Computed values

polar orthorhombic (Pca21) Hf0.25Zr0.75O2 with Ca on 6.25% of the cation sites and compensating vacancies on 3.12% of the O sites, stress-free, one quasi-random Zr23Hf7Ca2O62 cell, lowest unconstrained path found for polarization reversal in 32 formula units | HSE06 on r²SCAN+rVV10 geometries (remark: not checked against measurements) | activation barrier for ferroelectric switching 37.0 meV per formula unit
Pd interstitial in hydrogenated amorphous silicon carbonitride (a-SiCN:H, 39 at.% H), defect charge 0, ensemble average over cells | r²SCAN+rVV10 on r²SCAN geometries (remark: not checked against measurements; the glass is a bond-switching model) | effective migration barrier over 10 Å, measured from the lowest site 1.61 eV
bare Cu(111), surface Cu atom (bonded to 9 Cu, and to O of the adsorbate; 0.1 Å above the adsorbate-free surface's top heavy atom) beside intact adsorbed BuPO3H2, coverage 0.67 per nm² | r²SCAN ΔSCF on r²SCAN+rVV10 geometries (remark: its lab check passed, but had no case like this) | BE(Cu 2p3/2) relative to the Fermi edge with single-line experimental calibration 932.40 eV | Cu 2p3/2 CLS relative to the substrate component -0.40 eV | initial-state Cu 2p3/2 chemical shift referenced to the substrate signal -0.37 eV | Cu 2p3/2 XPS shift due to final-state effects, measured from the substrate's own peak -0.03 eV
gallium solute at the Σ9 (114)[1-10] coincidence-site-lattice symmetric tilt boundary in bcc molybdenum, area per solute atom of 0.84 nm² | DFT (r2SCAN) (remark: not checked against measurements) | E_seg^FS (substitutional site in bulk Mo → as-cleaved surface site, negative = bound) -1.81 eV
bilayer of BiTeCl (Te-Bi-Cl from the bottom) on BiTeCl (Cl-Bi-Te from the bottom) in AcB CaB stacking, stacking written from the bottom layer up, anion sites capitalized | rev-vdW-DF2 (remark: not checked against measurements; sensitive to the choice of valence shells) | interlayer distance between facing atomic planes 3.168 Å
amorphous In-Ga-Zn-O (In:Ga:Zn = 5:1:3), O atom (bonded to 2 In and 1 Zn; to 3 In and 1 Zn without the defect; 3.44 Å from the defect) at an O vacancy (charge +2; the missing O was bonded to 3 In and 1 Zn; nearest metals Zn at 2.1 Å, In at 2.5 Å, In at 2.6 Å, In at 2.8 Å and Zn at 3.1 Å) | HSE06 on r²SCAN geometries (remark: such values missed their lab check; a learned potential made the glass; includes a lasting rearrangement of the glass) | ¹⁷O C_Q 4.65 MHz
amorphous Al2O3 on amorphous In3GaZn2O8, O atom (bonded to 3 Al at 1.74 to 1.84 Å; 2.9 Å from the defect's centre; 1.6 Å into the amorphous Al2O3 from the interface) at an O vacancy with added 2 F (charge 0; 0.7 Å into the amorphous In3GaZn2O8 from the interface) in a stack | HSE06 ΔSCF (remark: atoms' shifts narrowly missed their lab check; one small model of the interface) | O 1s core-level shift relative to the same atom in the defect-free structure -0.59 eV
a single Ni adatom on Hf(0001) | transition-state theory on PBEsol (remark: the same calculation in r2SCAN+rVV10 missed its lab check on barriers) | Γ_hop per path in the easiest direction at 25 °C 1.7e+08 s⁻¹ | Γ_hop per path in the easiest direction at 100 °C 1.2e+09 s⁻¹ | Γ_hop per path in the easiest direction at 250 °C 1.1e+10 s⁻¹ | Γ_hop per path in the easiest direction at 400 °C 3.9e+10 s⁻¹
Ru(0001), with a quarter layer of O in hcp hollows (2×2), surface Ru atom (bonded to H, O and 9 Ru, and to O of the adsorbate; 1.1 Å below the adsorbate-free surface's top heavy atom) beside the adsorbed product of the step MeOH → OMe* + H* (MeOH dissociates at a bond to H), coverage 0.99 per nm² | r²SCAN on r²SCAN+rVV10 geometries (remark: the product may have lower forms) | ground-state Bader charge of Ru 0.44 e | Bader charge on core-ionised Ru, counting the hole's positive charge 0.10 e
4H-SiC, gallium on the silicon site adjacent to chlorine on the carbon site (Ga_Si–Cl_C), 4H polytype, charge -2, on the C site with 4 Si at 1.88 to 1.90 Å and the Si site with 4 C at 1.88 to 1.89 Å, atom: Cl with 3 Si at 2.13 to 2.60 Å and 1 Ga at 2.30 Å, part of the defect | DFT (r2SCAN) | ground-state Bader charge of Cl -0.82 e
interstitial O near the interfaces of the HfO2/SiO2 stack on Si(110), 1.1 Å into the amorphous HfO2 from interface 3, the second interface of SiO2 with HfO2, bonded to 3 Hf + 1 O at charge 0, bonded to 2 Hf at charge -2 | HISS (remark: one site in one model; one charge is only metastable; the same calculation in HSE06 missed its lab check) | defect level (0/-1) above EV of silicon -0.32 eV
Al3Pt2 (P-3m1, No. 164), N at a vacancy of Pt near Pt on Al's site, in place of one Al atom on the 2d site | DFT (r2SCAN) (remark: not checked against measurements; a lower pair with a displaced host atom isn't counted) | defect formation energy relative to the lowest-energy N site at the Pt-rich limit where a native defect becomes spontaneous 0.33 eV | defect formation energy relative to the lowest-energy N site at the Al-rich limit where a native defect becomes spontaneous 4.07 eV | E_f − E_f,min for N sites at mid-range chemical potentials 1.90 eV
acid-hydrolytic rupture of the Si–N linkage of SiF3-N(SiH3)2 (a molecular model of silicon nitride) by H3O⁺ in aqueous media, explicit solvation by 2 further H2O, 1 mol dm⁻³ etchant, by an associative mechanism | r²SCAN-D4/SMD//B3LYP-D4 (remark: this method missed its lab check) | fourth transition-state free energy with respect to infinitely separated reactants (silicon–nitrogen bond cleavage, 25 °C) 38.1 kJ mol⁻¹ | Gibbs free energy change from the separated reactants to the product complex at 25 °C -9.6 kJ mol⁻¹
bare InP(110) following chlorine adsorption, 5.4 × 10¹⁴ cm⁻² Cl added, 1.47 nm² supercell | r²SCAN+rVV10 (remark: a rebuilt layer, which a real surface needn't reach) | mean net atomic charge (Bader) of added Cl with 2 In neighbors -0.62 e | mean Cl-In bond length for added chlorine bonded to 2 In 2.557 Å
RuAl(110)/Pca2_1-Hf0.5Zr0.5O2(001)/RuAl(110) heterostructure under short-circuit boundary conditions, thickness 8 cation planes, ordered alloy, CsCl-structured RuAl at the film's in-plane lattice, abrupt single-domain model, polarization from the cubic fluorite reference, 1/2 N per outermost cation added at the top interface, P pointing down, away from the top interface | RPBE on r²SCAN+rVV10 geometries (remark: not checked against measurements) | out-of-plane electric field Ez inside the film (negative if antiparallel to P) -0.3 MV/cm
gas-phase dissociative electron attachment e⁻ + S(NEt2)2 → S(NEt2) + NEt2⁻ | PBE0-D3(BJ)//ωB97X-D3(BJ) (remark: not checked against measurements) | thermochemical threshold Eth(0 K) 1.28 eV
Pd on Cu's site in amorphous Cu50Zr50, mean over sites | RPBE on r²SCAN geometries (remark: not checked against measurements; a learned potential made the glass; sites were chosen for an easy hop of the host's atom) | binding energy to a neighboring Cu vacancy (positive = attractive) 0.12 eV
amorphous InGaZnO4 (a-InGaZnO4), In atom (bonded to 5 O; to 6 O without the defect; 2.17 Å from the defect) at an O vacancy with one H 3.5 Å away (charge -1; as H on metal; the missing O was bonded to 3 In and 1 Ga; the metals nearest to the vacant site are In at 1.6 Å, In at 1.8 Å, In at 2.2 Å, Zn at 3.5 Å and Ga at 3.6 Å) | HSE06 on r²SCAN geometries (remark: such values missed their lab check, which had only other elements; a learned potential made the glass; metals trap two of the electrons, and in HSE06 such forms are almost never as stable as charge +1) | ¹¹⁵In nuclear quadrupole coupling constant (C_Q) -166 MHz
wurtzite GaN with Be on 4.17% of the cation sites and Hf on 4.17% of the cation sites, stress-free, one quasi-random Ga44Be2Hf2N48 cell | DFT (LDA) (remark: not checked against measurements) | static dielectric tensor component ε11 = ε22 at constant strain (3 ∥ c) 9.97 | clamped static relative permittivity along the c axis 11.13
SiO2/4H-SiC stack with (0001) and (000-1) interfaces, C atom (bonded to 1 H at 1.09 Å and 3 Si at 1.99 to 2.01 Å; 3.7 Å from the defect's centre; 0.5 Å into the amorphous SiO2 from the interface at the Si face (0001) of 4H-SiC) at an O vacancy (charge 0; 2.7 Å into the amorphous SiO2 from the interface at the Si face (0001) of 4H-SiC) in a stack | HSE06 ΔSCF (remark: atoms' shifts narrowly missed their lab check; one small model of the interface; includes this model's interface dipole) | C 1s core-level shift (CLS) referenced to the average binding energy inside the 4H-SiC with the defect absent 0.46 eV
wurtzite AlN (P63mc, No. 186), titanium on the aluminum site adjacent to calcium on the aluminum site (Ti_Al–Ca_Al), charge -1, spin 1/2, about Cs symmetry, nucleus: Al with 4 N at 1.83 to 1.90 Å, 3.1 Å from the atom with the most spin, mean of 2 alike | r²SCAN on HSE06 geometries | quadrupole coupling constant CQ(²⁷Al) -4.39 MHz | site spin magnetisation (Voronoi-cell integration) 0.005 electrons
V_O–F complex near the interface of SiO2 with Si(001), model 3, depth in a-SiO2 = 0.4 Å, relative to interface 1 | DFT (r2SCAN) (remark: one site in one model; not checked against measurements) | E_bind(F) referenced to F interstitial 5.2 Å deep in a-SiO2, EF = EV of Si, positive for binding 1.89 eV
bare zinc-blende ZnS(110), etch step *ZnCl + HCl(g) → *ZnCl-Cl + H (on 1 S) (HCl splitting its H-Cl bond; once the site has reacted with 1 HCl), 1.22 nm² supercell | ωB97M-V//r²SCAN+rVV10 (remark: not checked against measurements; other bonds change too) | energy change for the same dissociation on going from isolated reactants to the most stable product identified (whose bonding need not match the equation) -0.47 eV
wurtzite GaN with Sr on 16.7% of the cation sites and Ge on 16.7% of the cation sites, stress-free, one quasi-random Ga32Sr8Ge8N48 cell, lowest unconstrained path found for polarization reversal in 48 formula units | DFT (LDA) (remark: not checked against measurements) | activation barrier for ferroelectric switching 73.3 meV per formula unit